CaIn2S4 (I422); GAM; electron band mass: 0.30 m0
Ta₂Mo₃ (I4/mmm), vanadium incorporated on the Mo sublattice (14-fold site), site fraction 1/15; r²SCAN; substitutional energy: 0.24 eV
SrBiCuS₂Te (Cmcm); r2SCAN-L; computed energy band gap: 0.78 eV
ZrS3 (P21/m), sheet, 1 layer; rev-vdW-DF2; cleaving energy: 0.33 J/m2
ilmenite-type LiNbO3 (R-3); r²SCAN; computed max. energy gap near E_F: 4.422 eV; computed E_LUMO − E_HOMO: 4.422 eV [experimental value: LiNbO3 (R3c): band gap = 4.0 eV (approximate value)]
CaAs (P-62m), (10-10) surface, 11.3 Å film; r²SCAN; near-Fermi-level density of states (DOS, window half-width ≈ 0.2 eV): 0.235 states/eV per atom
Na2LiPSe4 (I-4), (100) surface, 3.6 Å film; AM05; CBM depth below vacuum: 2.89 eV
BaMgS2 (Pnma), (100) surface, 14.3 Å film; r²SCAN; CBM depth below vacuum: 3.68 eV